Computed values

Pt2Cu3 [P42/m], (001) surface, 7.6 Å film by optPBE-vdW (remark: doubtful: it includes the strain energy of another functional's geometry) → surface energy σ 1.8 J/m²
(0 1 0) Sn4Cu2Ni surface [C2/m, No. 12], 10.3 Å film by BEEF-vdW (remark: doubtful: it includes the strain energy of another functional's geometry) → surface energy σ 0.7 J/m²